First-principles data

formula	symmetry	method	remark	formation energy [eV/atom]
GeNiRu	P4/nmm, No. 129	PBEsol	-	-0.1
CNV4	C2/m, No. 12	revTPSS	doubtful: it includes the strain energy of another functional's geometry	-0.8
Be2Zn3Se4Te	R3m	SevenNet-0 (machine-learned potential)	-	-0.6
AlBiS6Sb2	R3m, No. 160	r2SCAN+D3(BJ)	-	-0.5